Simulation summary

* FrAsH (space group C2/m), (010)-oriented surface, 5.7 Å film: r2SCAN EA 0.73 eV
* MoO2Cl2, sheet: LAK EA 5.87 eV